| crystal | system | theory | remark | chain tilt angle from the surface normal [degrees] |
|---|---|---|---|---|
| (111) face of bare platinum | ordered monolayer of the phosphonic acid C6H2F5O3P (R-PO(OH)2 → RPO3H* + ½ H2, R = pentafluorophenyl), areal density 3 nm⁻², 1-molecule supercell | rev-vdW-DF2 | this kind of calculation missed its lab check; such tilts were far too large | 27 |